DFT results

## CoCp2 adsorbed on θ-TaN(0001), with a full layer of NH in the places of the next N, non-dissociative adsorption, θ = 1.12 nm⁻²
r2SCAN+rVV10 results
remark: the program warned about an electronic state; an idealized termination
closest-contact distance between adsorbate H and surface Ta atoms not bonded to each other: 3.46 angstrom